According to r2SCAN+rVV10 and r2SCAN, Bi2La4S9 (Pnma) has an electron Fröhlich coupling constant of 1.39, an electron-polaron binding energy Eb of 47 meV, an effective mass of the electron polaron of 1.0 m_e, a dimensionless Fröhlich hole–phonon coupling constant of 1.72, a stabilisation energy of the hole polaron of 59 meV and a hole polaron effective mass of 1.5 m_e.
At the HSE06 + SOC level, mobile holes (h⁺) in WTiCaO6 (P-31c) shows a 900 K Seebeck coefficient when doped to 1e+18 carriers per cubic centimeter of 857 uV/K, a 900 K Seebeck coefficient when doped to 1e+19 carriers per cubic centimeter of 659 uV/K, a 900 K Seebeck coefficient when doped to 1e+20 carriers per cubic centimeter of 460 uV/K and a 900 K Seebeck coefficient when doped to 1e+21 carriers per cubic centimeter of 264 uV/K.
At the HSE06 + SOC level, electrons in CdAs2 (I4122) shows a maximum power factor divided by relaxation time at 300 K of 4.8 ×10¹⁰ W/(m K² s), a maximum power factor divided by relaxation time at 600 K of 15 ×10¹⁰ W/(m K² s) and a maximum power factor divided by relaxation time at 900 K of 29 ×10¹⁰ W/(m K² s).
According to HSE06 + SOC, mobile holes (h⁺) in AlLi3N2 (Ia-3) has a maximum power factor divided by relaxation time at 300 K of 36 ×10¹⁰ W/(m K² s), a maximum power factor divided by relaxation time at 600 K of 46 ×10¹⁰ W/(m K² s) and a maximum power factor divided by relaxation time at 900 K of 49 ×10¹⁰ W/(m K² s).
According to r²SCAN, Sc2AsSe (P6_3/mmc) has a nearest-neighbour Sc–As distance of 2.67 Å and a nearest-neighbour Sc–Se distance of 2.82 Å.
According to r2SCAN+rVV10 and r2SCAN, In3CuSe5 (P1) (remark: signs depend on the cell's orientation) has a piezoelectric matrix element d11 (strain-charge form) of -1.5 pC/N, a piezoelectric matrix element d12 (strain-charge form) of 2.5 pC/N, a piezoelectric matrix element d13 (strain-charge form) of -1.6 pC/N, a piezoelectric matrix element d14 (strain-charge form) of 5.2 pC/N, a piezoelectric matrix element d15 (strain-charge form) of 2.6 pC/N and a piezoelectric matrix element d16 (strain-charge form) of 1.6 pC/N.
According to HSE06 + SOC, conduction electrons in IrTaSi (Pnma) has a 600 K Seebeck coefficient when doped to 1e+18 carriers per cubic centimeter of -6 uV/K, a 600 K Seebeck coefficient when doped to 1e+19 carriers per cubic centimeter of -6 uV/K, a 600 K Seebeck coefficient when doped to 1e+20 carriers per cubic centimeter of -6 uV/K and a 600 K Seebeck coefficient when doped to 1e+21 carriers per cubic centimeter of -12 uV/K.
According to r²SCAN, BaIn2 (Imma) has a ρ(300 K) of 45 μΩ·cm.